Simulation summary

TaRhGa2 (P4/mmm) by DFT-r2SCAN -> volume-normalized absorption cross section of a small nanosphere in water (400–700 nm) 15 μm²/μm³, volume-normalized absorption cross section of a small nanosphere in water (700–1350 nm) 4.6 μm²/μm³